DFT results

monoclinic BaO6W2 in #12, temperature: 300 by Boltzmann equation in r²SCAN+U → mean fractional linewidth ⟨Γ/ω⟩ at T = 300 K from the r2SCAN+U phonon Boltzmann equation 2.29 %, wave-like tunneling fraction of the lattice thermal conductivity at 300 K from the Boltzmann transport equation with r2SCAN+U 6.09 %